- TiV$_{4}$Mo in Cmmm, No. 65: r²SCAN+SOC (remark: doubtful: it includes the strain energy of another functional's geometry) E$_{mix}$ (ref. V$_{5}$Mo and Ti$_{5}$Mo, both Cmmm) 19.68 meV atom⁻¹
- orthorhombic-I HfO2 in Pbca, (010) surface, 10.0 Å film: N12 electron affinity (EA) 3.13 eV; vs measured: HfO2 (phase not stated): electron affinity = 2.7 eV
- Fe$_{3}$Ir(100) slab in Pmmn, No. 59, 4.0 Å thin film: MS-PBEl work function Φ 4.85 eV
- Mg$_{8}$Pt$_{4}$Pd$_{2}$ZnIn in P2/m, No. 10: PBEsol ρ 8.774 g/cm^3, mean nearest-neighbour (NN) spacing 2.702 Å, length of lattice vector a 7.801 Å, lattice parameter b 4.494 Å, unit-cell parameter c 7.839 Å, β (conventional cell) 109.6 degrees
- Zr$_{2}$MnIr$_{2}$NiAl$_{2}$ in P$\bar{4}$m2, No. 115: HISS average DOS within approximately ±0.4 eV of the Fermi level 0.254 states/eV per atom
- triclinic Cu4S2SeTe in P1: SOGGA (remark: doubtful: it includes the strain energy of another functional's geometry) ΔE$_{f}$ -0.03 eV/atom
- Sc$_{4}$HfNi$_{5}$ in P4/mmm, No. 123, neutral Sc$_\text{Hf}$ center, 40-atom cell, chemical potentials of the pure elements: r²SCAN formation energy -0.13 eV
- Hf4MoPd in P4/mmm, (110) surface, 9.4 Å film: optB88-vdW work function Φ 4.44 eV
- WN$_{2}$(10$\bar{1}$1) slab in P6$_{4}$22, No. 181, 11.9 Å thin film: r²SCAN (remark: doubtful: the gap is so narrow that the bands may be crossed or inverted) calculated smallest direct gap 0.101 eV
- La$_{3}$GeS$_{2}$(11$\bar{2}$0) slab in P$\bar{3}$m1, No. 164, 10.6 Å thin film: r²SCAN mean nearest-neighbour (NN) spacing 2.910 Å, slab thickness d between the centres of the outermost atoms 8.869 Å, smallest interatomic separation 2.823 Å
- CaFeO$_{2}$Cl in C2/m, No. 12, Sc$_\text{Ca}$ center, 1/6 substitution: r²SCAN (remark: not the ground state) total spin moment m$_{s}$ of the cell 29 μB, highest spin moment of any atom 3.904 μB
- AlGaTe$_{5}$ in I$\bar{4}$, No. 82: HSE06 G$_{Hill}$ 16.68 GPa, modulus of elasticity (Hill average) 36.98 GPa, E$_{mix}$ (ref. Ga$_{2}$Te$_{5}$ and Al$_{2}$Te$_{5}$, both I4/m) 0.855 meV atom⁻¹, Poisson's ratio ν$_{H}$ in the Hill approximation 0.109, polycrystalline longitudinal elastic wave velocity v$_{l}$ 2.665 km/s, v$_{t}$ (polycrystal) 1.766 km/s
- Sc$_{3}$PdO(100) slab in I4/mcm, No. 140, 9.0 Å thin film: SevenNet-l3i5 (machine-learned potential) surface formation energy 0.89 J/m2
- MgCd$_{4}$O$_{5}$(001) slab in I4/mmm, No. 139, 11.5 Å thin film: PBEsol surface formation energy 0.62 J/m2
- D022 VAl$_{3}$: optB86b-vdW (remark: doubtful: the average over energy may be far from the value at the Fermi level itself, and can even change the other way) average DOS within approximately ±0.4 eV of the Fermi level 0.290 states/eV per atom
- SnSi7C2Ge6 in Imm2, neutral Si vacancy (next to 2 C and 2 Ge), 32-atom cell: N12 average DOS within approximately ±0.4 eV of the Fermi level 0.244 states/eV per atom